Formula; Space group; System; Theory; Remark; Electron work function [eV]
Co3 Si1 Ta2; P63/mmc; (10-10)-oriented surface, 12.5 Å thick film; r2SCAN+rVV10; -; 4.64
Fe7GaAl4; P-3m1; (10-10) surface, 7.0 Å film; HISS; doubtful: the cells may differ in a second way, such as a distortion that only some of them made, so their differences needn't come from the stated change; 4.24
Ag2 Au4 Pd5; P-1; (100)-oriented surface, 9.5 Å thick film; r²SCAN; -; 5.02
Cr3 V5; -; film with its surfaces parallel to the (110) planes, ~8 Å thick, outermost Cr replaced by Ti; r²SCAN; -; 4.72
CaLa; -; (110) film, about 10 Å thick ({100} on the underlying cubic axes), with Li for the outermost Ca; r²SCAN; -; 2.82
Co3 Ru2; C2/m; (100)-oriented surface, 10.9 Å thick film; HSE06; -; 4.44
C1 Ge1 In1 V1; -; 2D slab; PBEsol; doubtful; 3.87
Au2 In1 Sn1; Pmmn; (100)-oriented surface, 4.2 Å thick film; r2SCAN+SOC; -; 4.29
BaPdAlSi2; I-4m2; (100) surface, 4.3 Å film; r²SCAN; -; 3.21
Hf3 Zn2; P4/mmm; (101)-oriented surface, 9.5 Å thick film; PBEsol; -; 4.09
Mg1 Sc4 Y5; P4/mmm; (110)-oriented surface, 9.7 Å thick film; PBEsol; -; 2.97
Au4 In1 Mg1 Sc2; R-3m; (11-20)-oriented surface, 9.4 Å thick film; r2SCAN+SOC; -; 4.03
LaRuFeSi2; I-4m2; (100) surface, 8.2 Å film; vdW-DF-cx; -; 4.12
ZrPt2Si2; P4/nmm; (100) surface, 5.8 Å film; r2SCAN+SOC; -; 4.73
RhGa4; P-421c; (101) surface, 7.9 Å film; PBEsol; -; 3.95
As1 Sc3 Te1; P21/m; (100)-oriented surface, 6.4 Å thick film; PBEsol; -; 2.84